At the PET-OMat-S (machine-learned potential) level, K3TaSe3Te (Cmc21) shows a bulk modulus B of 13 GPa.